First-principles data

## HP-LaPtSn
r2SCAN results
resistivity rise at 300 K: 0.34 % per K
resistivity at 77 K: 12 μΩ cm
resistivity of 8nm wire along best of three axes at 300 K: 46 μΩ cm
current weighted mean free path at 300 K: 10 nm
Drude lifetime at 300 K: 21 fs
electronic thermal conductivity by Wiedemann Franz at 300 K: 13 W/(m K)